the Si vacancy on Ni/Si-terminated fluorite NiSi2(110), ideal cut / r2SCAN + transition-state theory with r2SCAN vibrations (remark: this method missed its lab check on pure metals' adatoms; which defect holds an off-stoichiometry is unsure; this ideal face wouldn't be stable in equilibrium) / log10 of the surface mass-transport diffusivity δD (cm³/s) at 100 °C along [-110], stoichiometric crystal: -40.8 / log10 of the surface mass-transport diffusivity δD (cm³/s) at 300 °C along [-110], stoichiometric crystal: -29.4 / log10 of the surface mass-transport diffusivity δD (cm³/s) at 400 °C along [-110], stoichiometric crystal: -26.2
NbCp2 adsorbed on Si-terminated NbSi2(10-12) / rev-vdW-DF2 (remark: this method missed its lab check) / formation energy referenced to solid Nb and gas-phase CH4 and H2: 9.50 eV